Simulation summary

* hexagonal BN, B_N, at the measured lattice, charge +1, spin 1/2, about C1 symmetry, nucleus: B with 2 N at 1.41 to 1.44 Å and 1 B at 1.83 Å, 1.83 Å from the atom with the most spin: DFT-HSE06 (remark: the state is in doubt) e²qQ/h for ¹¹B 3.61 MHz, asymmetry parameter of the electric-field-gradient (EFG) tensor 0.62, net spin within the atom's Voronoi cell 0.197 electrons, s-orbital spin population in the atom's PAW sphere 0.029 electrons, atomic p spin population ρ_p (PAW sphere) 0.111 electrons